Computed values

[DD-r2SCANH with spin-orbit coupling] CuAlTeSe (space group I2_12_12_1): calculated band gap = 1.86 eV
[DFT-r2SCAN] ZrPdGa2(110) surface (space group Pnma): vacuum work function = 4.18 eV
[DFT-PBEsol] epsilon-Cu3Sb (space group Pmmn): crystallographic density Dx = 9.06 g cm⁻³, formation energy with respect to competing phases = 71 meV/atom, total DOS at the Fermi energy = 0.28 per eV per atom
[DFT-r2SCAN] Ni7Zn2Ga3 (space group Fmmm): crystallographic density Dx = 9.03 g cm⁻³, formation energy with respect to competing phases = 17 meV/atom, E_coh per atom = 3.98 eV atom⁻¹, total DOS at the Fermi energy = 0.42 per eV per atom